DFT results

Calculations on an In atom (bonded to 6 O at 2.16 to 2.31 Å) in amorphous indium zinc oxide with an atomic In:Zn ratio of 1:5 (defect-free, quenched sample 3) with DFT-r2SCAN (remark: such values missed their lab check, which had only other elements; a learned potential made the glass) yield a quadrupole coupling C_Q of ¹¹⁵In of 170 MHz and a field-gradient asymmetry η of 0.72. Calculations on an In atom (bonded to 4 O; 3.21 Å from the defect) at an O vacancy (charge 0; the missing O was bonded to 2 In and 1 Ga; nearest metals In at 1.6 Å, Ga at 1.6 Å, In at 2.3 Å, In at 3.2 Å and Ga at 3.5 Å) in amorphous indium gallium oxide with an atomic In:Ga ratio of 3:1 with DFT-r2SCAN (remark: such values missed their lab check, which had only other elements; a learned potential made the glass) yield a quadrupole coupling C_Q of ¹¹⁵In of -209 MHz and a field-gradient asymmetry η of 0.73. Calculations on an In atom (bonded to 5 O; to 4 O without the defect; 3.37 Å from the defect) at interstitial H (charge -1; as H on metal; nearest metals In at 1.7 Å, In at 2.7 Å, In at 2.9 Å, In at 3.3 Å and In at 3.4 Å) in amorphous indium gallium oxide with an atomic In:Ga ratio of 2:1 with LAK on r2SCAN geometries (remark: such values missed their lab check, which had only other elements; a learned potential made the glass; usually not the lowest form at this charge; includes a lasting rearrangement of the glass; the sign means little, as η is near 1) yield a quadrupole coupling C_Q of ¹¹⁵In of 154 MHz. With DFT-r2SCAN, we obtain for an In atom (bonded to 5 O and 1 H; to 6 O without the defect; 1.97 Å from the defect) at an O vacancy holding one H (charge +1; as H on metal; the missing O was bonded to 3 In and 1 Zn; nearest metals Zn at 2.0 Å, In at 2.1 Å, In at 2.2 Å, In at 2.8 Å and In at 3.5 Å) in amorphous In-Zn oxide (In:Zn = 2:1) (remark: such values missed their lab check, which had only other elements; a learned potential made the glass) a quadrupole coupling C_Q of ¹¹⁵In of 72 MHz and a field-gradient asymmetry η of 0.77. With DFT-r2SCAN, we obtain for an In atom (bonded to 6 O; 3.39 Å from the defect) at an O vacancy with one H 3.3 Å away (charge -1; as H on metal; the missing O was bonded to 3 In; the metals nearest to the vacant site are In at 1.4 Å, In at 1.9 Å, In at 2.3 Å, In at 3.1 Å and In at 3.8 Å) in amorphous In2O3 (remark: such values missed their lab check, which had only other elements; a learned potential made the glass; metals trap two of the electrons, and in HSE06 such forms are almost never as stable as charge +1) a quadrupole coupling C_Q of ¹¹⁵In of 275 MHz and a field-gradient asymmetry η of 0.48. With HSE06 on r2SCAN geometries, we obtain for an In atom (bonded to 6 O; 3.84 Å from the defect) at an O vacancy holding two H (charge 0; as two H on metals; the missing O was bonded to 1 In, 1 Ga and 1 Zn; nearest metals Ga at 1.8 Å, Zn at 1.9 Å, In at 2.2 Å, Ga at 3.2 Å and Ga at 3.5 Å) in amorphous mixed oxide of indium, gallium and zinc in the atomic proportions 3:2:1 (remark: such values missed their lab check, which had only other elements; a learned potential made the glass) a quadrupole coupling C_Q of ¹¹⁵In of -208 MHz. Calculations on an In atom (bonded to 6 O at 2.09 to 2.49 Å) in amorphous mixed oxide of indium, gallium and zinc in the atomic proportions 10:1:1 (defect-free, quenched sample 6) with DFT-r2SCAN (remark: such values missed their lab check, which had only other elements; a learned potential made the glass) yield a quadrupole coupling C_Q of ¹¹⁵In of 256 MHz and a field-gradient asymmetry η of 0.33. Calculations on an In atom (bonded to 6 O; 3.81 Å from the defect) at an O vacancy holding one H (charge +1; as H on metal; the missing O was bonded to 2 In and 2 Zn; nearest metals Zn at 1.9 Å, In at 2.2 Å, In at 2.3 Å, Zn at 2.7 Å and In at 3.8 Å) in amorphous indium zinc oxide with an atomic In:Zn ratio of 5:1 with HSE06 on r2SCAN geometries (remark: such values missed their lab check, which had only other elements; a learned potential made the glass; the sign means little, as η is near 1) yield a quadrupole coupling C_Q of ¹¹⁵In of -194 MHz. Calculations on an In atom (bonded to 5 O at 2.04 to 2.30 Å) in amorphous mixed oxide of indium, gallium and zinc in the atomic proportions 2:1:3 (defect-free, quenched sample 7) with HSE06 on r2SCAN geometries (remark: such values missed their lab check, which had only other elements; a learned potential made the glass) yield a quadrupole coupling C_Q of ¹¹⁵In of 416 MHz. With DFT-r2SCAN, we obtain for an In atom (with a share of the trapped electrons; neighbours O at 2.11, 2.13, 2.15, 2.56 and 2.64 Å; nearest metal Ga at 2.71 Å; 1.66 Å from the defect) at an O vacancy (charge 0; the missing O was bonded to 1 In and 2 Ga; nearest metals Ga at 1.6 Å, In at 1.7 Å, Ga at 1.9 Å, Ga at 3.0 Å and Ga at 3.4 Å) in amorphous indium gallium oxide with an atomic In:Ga ratio of 1:2 (remark: such values missed their lab check, which had only other elements; a learned potential made the glass) a quadrupole coupling C_Q of ¹¹⁵In of 218 MHz and a field-gradient asymmetry η of 0.72. Calculations on an In atom (bonded to 6 O; 3.03 Å from the defect) at an O vacancy with one H 3.4 Å away (charge -1; as H on metal; the missing O was bonded to 3 In and 1 Zn; the metals nearest to the vacant site are Zn at 1.6 Å, In at 1.9 Å, In at 1.9 Å, In at 2.8 Å and In at 3.4 Å) in amorphous indium zinc oxide with an atomic In:Zn ratio of 1:1 with DFT-r2SCAN (remark: such values missed their lab check, which had only other elements; a learned potential made the glass; it may ionize in a larger cell; metals trap two of the electrons, and in HSE06 such forms are almost never as stable as charge +1) yield a quadrupole coupling C_Q of ¹¹⁵In of 227 MHz and a field-gradient asymmetry η of 0.21. With HSE06 on r2SCAN geometries, we obtain for an In atom (bonded to 6 O at 2.07 to 2.40 Å) in amorphous mixed oxide of indium, gallium and zinc in the atomic proportions 3:1:1 (defect-free, quenched sample 8) (remark: such values missed their lab check, which had only other elements; a learned potential made the glass) a quadrupole coupling C_Q of ¹¹⁵In of 136 MHz. Calculations on an In atom (neighbours O at 2.03, 2.09, 2.10, 2.20 and 2.27 Å; nearest metal Zn at 3.08 Å; 2.49 Å from the defect) at interstitial H (charge +1; as a hydroxyl; nearest metals In at 2.5 Å, In at 2.5 Å, In at 2.8 Å, In at 3.0 Å and In at 3.3 Å) in amorphous mixed oxide of indium, gallium and zinc in the atomic proportions 4:1:1 with DFT-r2SCAN (remark: such values missed their lab check, which had only other elements; a learned potential made the glass) yield a quadrupole coupling C_Q of ¹¹⁵In of -206 MHz and a field-gradient asymmetry η of 0.57. Calculations on an In atom (bonded to 6 O; 3.46 Å from the defect) at an O vacancy holding one H (charge +1; as H on metal; the missing O was bonded to 3 Ga; nearest metals Ga at 2.0 Å, Ga at 2.1 Å, Ga at 2.2 Å, In at 3.5 Å and In at 3.7 Å) in amorphous indium gallium oxide with an atomic In:Ga ratio of 1:5 with HSE06 on r2SCAN geometries (remark: such values missed their lab check, which had only other elements; a learned potential made the glass) yield a quadrupole coupling C_Q of ¹¹⁵In of 184 MHz. With DFT-r2SCAN, we obtain for an In atom (bonded to 5 O; 2.00 Å from the defect) at an O vacancy (charge +2; the missing O was bonded to 1 In and 2 Zn; nearest metals Zn at 2.0 Å, In at 2.0 Å, Zn at 2.1 Å, Ga at 3.5 Å and In at 3.7 Å) in amorphous mixed oxide of indium, gallium and zinc in the atomic proportions 1:2:1 (remark: such values missed their lab check, which had only other elements; a learned potential made the glass; includes a lasting rearrangement of the glass; the sign means little, as η is near 1) a quadrupole coupling C_Q of ¹¹⁵In of -307 MHz and a field-gradient asymmetry η of 0.90. Calculations on an In atom (bonded to 5 O; to 6 O without the defect; 3.03 Å from the defect) at an O vacancy with one H 3.5 Å away (charge -1; as H on metal; the missing O was bonded to 3 In and 1 Zn; the metals nearest to the vacant site are Zn at 1.5 Å, Zn at 1.7 Å, Zn at 1.8 Å, Zn at 2.4 Å and Zn at 3.2 Å) in InGaZnO4 with an amorphous structure with HSE06 on r2SCAN geometries (remark: such values missed their lab check, which had only other elements; a learned potential made the glass; metals trap two of the electrons, and in HSE06 such forms are almost never as stable as charge +1; includes a lasting rearrangement of the glass) yield a quadrupole coupling C_Q of ¹¹⁵In of -267 MHz. With DFT-r2SCAN, we obtain for an In atom (bonded to 6 O; 3.73 Å from the defect) at an O vacancy with one H 2.5 Å away (charge -1; as H on metal; the missing O was bonded to 1 In and 3 Zn; the metals nearest to the vacant site are In at 1.6 Å, Zn at 1.8 Å, Zn at 1.8 Å, Zn at 2.1 Å and In at 3.4 Å) in amorphous indium zinc oxide with an atomic In:Zn ratio of 1:2 (remark: such values missed their lab check, which had only other elements; a learned potential made the glass; it may ionize in a larger cell; metals trap two of the electrons, and in HSE06 such forms are almost never as stable as charge +1) a quadrupole coupling C_Q of ¹¹⁵In of -141 MHz and a field-gradient asymmetry η of 0.79. With DFT-r2SCAN, we obtain for an In atom (bonded to 5 O and 1 H; to 6 O without the defect; 1.87 Å from the defect) at an O vacancy holding one H (charge +1; as H on metal; the missing O was bonded to 1 In, 1 Ga and 1 Zn; nearest metals Ga at 1.9 Å, In at 2.1 Å, Zn at 2.2 Å, Ga at 3.5 Å and Zn at 3.6 Å) in amorphous mixed oxide of indium, gallium and zinc in the atomic proportions 1:4:1 (remark: such values missed their lab check, which had only other elements; a learned potential made the glass) a quadrupole coupling C_Q of ¹¹⁵In of 167 MHz and a field-gradient asymmetry η of 0.63. With HSE06 on r2SCAN geometries, we obtain for an In atom (with a share of the trapped electrons; neighbours O at 2.16, 2.18, 2.19 and 2.38 Å; nearest metal In at 2.86 Å; 2.07 Å from the defect) at an O vacancy with one H 3.1 Å away (charge -1; as H on metal; the missing O was bonded to 1 In, 1 Ga and 2 Zn; the metals nearest to the vacant site are In at 1.7 Å, In at 2.1 Å, Zn at 2.2 Å, Ga at 2.7 Å and Zn at 3.2 Å) in amorphous mixed oxide of indium, gallium and zinc in the atomic proportions 1:1:2 (remark: such values missed their lab check, which had only other elements; a learned potential made the glass; metals trap two of the electrons, and in HSE06 such forms are almost never as stable as charge +1; includes a lasting rearrangement of the glass) a quadrupole coupling C_Q of ¹¹⁵In of -268 MHz and a field-gradient asymmetry η of 0.72. With DFT-r2SCAN, we obtain for an In atom (bonded to 5 O; 2.69 Å from the defect) at an O vacancy holding one H (charge +1; as H on metal; the missing O was bonded to 3 In and 1 Ga; nearest metals Ga at 1.9 Å, In at 2.2 Å, In at 2.3 Å, In at 2.7 Å and Zn at 3.0 Å) in amorphous mixed oxide of indium, gallium and zinc in the atomic proportions 3:1:2 (remark: such values missed their lab check, which had only other elements; a learned potential made the glass) a quadrupole coupling C_Q of ¹¹⁵In of 147 MHz and a field-gradient asymmetry η of 0.69. Calculations on an In atom (bonded to 6 O; to 5 O without the defect; 3.69 Å from the defect) at an O vacancy with one H 3.2 Å away (charge -1; as H on metal; the missing O was bonded to 1 In, 1 Ga and 1 Zn; the metals nearest to the vacant site are In at 1.7 Å, In at 2.0 Å, In at 2.3 Å, Zn at 2.3 Å and Zn at 3.7 Å) in amorphous mixed oxide of indium, gallium and zinc in the atomic proportions 5:1:6 with LAK on r2SCAN geometries (remark: such values missed their lab check, which had only other elements; a learned potential made the glass; the structure isn't a minimum in HSE06; metals trap two of the electrons, and in HSE06 such forms are almost never as stable as charge +1) yield a quadrupole coupling C_Q of ¹¹⁵In of -141 MHz. Calculations on an In atom (with a share of the trapped electrons; neighbours O at 2.12, 2.13, 2.15 and 2.36 Å; nearest metal In at 2.90 Å; 1.72 Å from the defect) at an O vacancy holding one H (charge -1; as H on metal; the missing O was bonded to 4 In; nearest metals In at 1.7 Å, In at 1.8 Å, In at 2.2 Å, In at 2.4 Å and Zn at 3.2 Å) in amorphous mixed oxide of indium, gallium and zinc in the atomic proportions 5:1:3 with LAK on r2SCAN geometries (remark: such values missed their lab check, which had only other elements; a learned potential made the glass; it may ionize in a larger cell; metals trap two of the electrons, and in HSE06 such forms are almost never as stable as charge +1) yield a quadrupole coupling C_Q of ¹¹⁵In of -199 MHz and a field-gradient asymmetry η of 0.41. With HSE06 on r2SCAN geometries, we obtain for an In atom (bonded to 6 O at 2.08 to 2.28 Å) in amorphous mixed oxide of indium, gallium and zinc in the atomic proportions 2:3:1 (defect-free, quenched sample 4) (remark: such values missed their lab check, which had only other elements; a learned potential made the glass) a quadrupole coupling C_Q of ¹¹⁵In of 222 MHz. Calculations on an In atom (bonded to 5 O and 1 H; to 6 O without the defect; 2.09 Å from the defect) at an O vacancy holding two H (charge +2; as one H on metal and a hydroxyl; the missing O was bonded to 3 In and 1 Zn; nearest metals In at 2.2 Å, In at 2.4 Å, Zn at 2.5 Å, In at 3.1 Å and In at 3.2 Å) in amorphous In-Ga-Zn oxide (In:Ga:Zn = 1:3:6) with LAK on r2SCAN geometries (remark: such values missed their lab check, which had only other elements; a learned potential made the glass) yield a quadrupole coupling C_Q of ¹¹⁵In of 209 MHz. With HSE06 on r2SCAN geometries, we obtain for an In atom (bonded to 5 O; 3.38 Å from the defect) at two interstitial H from a split H2 (charge 0; as one H on metal and a hydroxyl; the metals nearest to either H are In at 1.7 Å, Zn at 2.5 Å, Ga at 2.6 Å, In at 2.6 Å and Ga at 3.0 Å) in amorphous mixed oxide of indium, gallium and zinc in the atomic proportions 2:1:1 (remark: such values missed their lab check, which had only other elements; a learned potential made the glass; the structure isn't a minimum in HSE06) a quadrupole coupling C_Q of ¹¹⁵In of -537 MHz. With HSE06 on r2SCAN geometries, we obtain for an In atom (bonded to 5 O at 2.08 to 2.20 Å) in amorphous In-Ga-Zn oxide (In:Ga:Zn = 2:1:2) (defect-free, quenched sample 5) (remark: such values missed their lab check, which had only other elements; a learned potential made the glass) a quadrupole coupling C_Q of ¹¹⁵In of 134 MHz. Calculations on an In atom (bonded to 6 O at 2.09 to 2.37 Å) in amorphous indium zinc oxide with an atomic In:Zn ratio of 1:3 (defect-free, quenched sample 6) with DFT-r2SCAN (remark: such values missed their lab check, which had only other elements; a learned potential made the glass; the sign means little, as η is near 1) yield a quadrupole coupling C_Q of ¹¹⁵In of 227 MHz and a field-gradient asymmetry η of 0.98.